Computed values

α-quartz O₂Si, Sn–F defect pair (Sn_Si–Fᵢ), lowest formation energy configuration for each q by HSE (remark: the supercell may bias an open shell's anisotropy; it may have changed its form; not checked against measurements) -> ε(0/-1) − E_VBM for the lowest-energy orientation under [100] uniaxial stress at +1% strain 1.633 eV